Computed values

Co13Ni3 [Amm2, orthorhombic] / r2SCAN meta-GGA / volume: 10.6 Å³/atom